DFT results

| Formula | Symmetry | Theory | Calculated band gap Eg [eV] |
|---|---|---|---|
| K2HgGeSe4 | I-42m, #121 | TASK | 2.43 |